Cd1 F1 Mg1 N1 (P3m1, No. 156) by DFT (PBEsol) -> lattice parameter a 3.509 Å, lattice parameter c 5.735 Å, density 4.608 g/cc, ⟨d_NN⟩ 2.046 Å, shortest F–neighbor distance in the first coordination shell 2.030 Å, longest center-to-vertex distance in the F coordination polyhedron 2.030 Å
HfWO5 (Pmn21), at 2.5 GPa by DFT (PBE) -> lattice parameter a 3.843 Å, lattice constant b 3.924 Å, lattice parameter c 13.28 Å, density 7.334 g/cc, ⟨d_NN⟩ 1.898 Å, shortest Hf–neighbor distance in the first coordination shell 1.975 Å
Cr1 Fe1 Lu1 O4 (R3m, No. 160) by DFT (PBE) -> lattice parameter a 3.439 Å, lattice parameter c 25.17 Å, density 6.700 g/cc, ⟨d_NN⟩ 2.016 Å
ordered Ta0.25Nb0.75N (R-3m, No. 166) by DFT (PBE) -> lattice parameter a 3.130 Å, lattice parameter c 30.54 Å, density 9.915 g/cc, ⟨d_NN⟩ 2.201 Å
ScGe2SbTe5 (P3m1), -3% biaxial strain in the (0001) plane by rev-vdW-DF2 -> lattice parameter a 4.087 Å, lattice parameter c 17.47 Å, density 6.240 g/cc, ⟨d_NN⟩ 2.901 Å, shortest Sb–neighbor distance in the first coordination shell 2.948 Å, longest center-to-vertex distance in the Sb coordination polyhedron 3.254 Å
6H-SiC (P6_3mc, No. 186), under biaxial strain of +0.8% in the (0001) plane by DFT (PBE) -> lattice parameter a 3.125 Å, lattice parameter c 15.19 Å, density 3.111 g/cc, ⟨d_NN⟩ 1.904 Å, shortest C–neighbor distance in the first coordination shell 1.902 Å, longest center-to-vertex distance in the C coordination polyhedron 1.911 Å; vs experiment: unstrained SiC (α (6H), P63mc): density = 3.2 g/cm³; unstrained SiC (α, P63mc): a = 3.081, c = 15.117 Å
Co1 Mn1 Sc12 Te4 (P-62m, No. 189) by DFT (PBEsol) -> lattice parameter a 7.624 Å, lattice parameter c 7.489 Å, density 5.127 g/cc, ⟨d_NN⟩ 2.796 Å, shortest Co–neighbor distance in the first coordination shell 2.584 Å, longest center-to-vertex distance in the Co coordination polyhedron 2.584 Å
Re1 Te4 W1 (P-6m2, No. 187) by r²SCAN+rVV10 -> lattice parameter a 3.619 Å, lattice parameter c 13.85 Å, density 9.303 g/cc, ⟨d_NN⟩ 2.708 Å, shortest Te–neighbor distance in the first coordination shell 2.677 Å, longest center-to-vertex distance in the Te coordination polyhedron 2.739 Å
ordered Ga0.5Al0.5N (P3m1, No. 156), under biaxial strain of +1.5% in the (11-20) plane by DFT (PBE) -> lattice parameter a 3.201 Å, lattice parameter c 5.220 Å, density 4.524 g/cc, ⟨d_NN⟩ 1.936 Å, shortest N–neighbor distance in the first coordination shell 1.927 Å, longest center-to-vertex distance in the N coordination polyhedron 2.006 Å
SrMnOS (R3m), at 4 GPa by DFT (PBE) -> lattice parameter a 3.687 Å, lattice parameter c 17.62 Å, density 4.577 g/cc, ⟨d_NN⟩ 2.467 Å, mean Mn-site bond distance (CN = 6) 2.492 Å
Rb2Fe3O4 (C2/c) by PBE+U -> lattice parameter a 15.29 Å, lattice constant b 6.620 Å, lattice parameter c 6.010 Å, β angle of the conventional unit cell 102.0 deg
Hf1 Si8 Ti1 Zr2 (Amm2, No. 38) by DFT (PBEsol) -> lattice parameter a 7.267 Å, lattice constant b 3.634 Å, lattice parameter c 14.24 Å, density 5.595 g/cc, ⟨d_NN⟩ 2.540 Å